Calculated properties

[PET-OMAD-S (machine-learned potential)] marcasite-type FeSe2, +1% biaxial strain parallel to (010): E_strain = 2.933 meV atom⁻¹, average in-plane stress (tensile positive) = 2.902 GPa
[DFT-LDA] InNbRu2 in Fm-3m, using the HfRu2In cell parameters: theoretical bandgap energy = 0.00 eV
[SevenNet-0 (machine-learned potential)] Nb2Sn in Cmmm: lowest zone-center optical phonon frequency (negative if imaginary) = 64.48 1/cm
[r2SCAN meta-GGA] PbGe3O8 in R-3: formation energy per atom = -1.44 eV per atom
[DFT-LDA] Al3InPSb3 in R3m, using the GaAl3PSb3 cell parameters: theoretical direct band gap = 0.481 eV
[r2SCAN meta-GGA] CoPS in Pmn21, uniaxial strain ∥ [100]: +2%: E_strain = 4.140 meV atom⁻¹, axial stress under uniaxial loading (tensile positive) = 4.922 GPa
[rev-vdW-DF2] CaCl3Li in R3c: formation energy per atom = -2.37 eV per atom
[MACE-MPA-0 (machine-learned potential)] AsCuOPd in P4/nmm: bulk modulus B = 53 GPa
[DFT (PBEsol)] MnHfF6 in Fm-3m: formation energy per atom = -3.21 eV per atom
[BLYP] Ni4RhTa in F-43m, +0.75% biaxial strain parallel to (001): D(E) averaged from about 0.2 eV below to about 0.2 eV above EF = 1.237 states/eV per atom, E_strain = 1.417 meV atom⁻¹, average in-plane stress (tensile positive) = 2.340 GPa
[PET-MAD-S 1.6 (machine-learned potential)] Be2BiP3Sn2 in C2: formation energy per atom = -0.13 eV per atom
[BLYP+D3] GaLuO3 in Imma: theoretical bandgap energy = 3.52 eV
[OFR2] Nb2TaW3 in P4/mmm: D(E) averaged from about 0.2 eV below to about 0.2 eV above EF = 0.696 states/eV per atom
[r2SCAN meta-GGA] HfO8TiZr2 in C222: calculated density = 5.496 g cm⁻³, average distance from each atom to its closest neighbor = 2.010 Å, a = 5.575 Å, unit cell dimension b = 10.43 Å, lattice parameter c = 5.582 Å, average nearest-neighbor distance at the 6-coordinate Hf site = 2.080 Å
[HSE06 hybrid DFT] BGa4Sb5 in R3m: formation energy per atom = -0.03 eV per atom
[vdW-DF-cx] GeNbSi3W in P4/mmm: mean atomic volume = 14.4 Å3/atom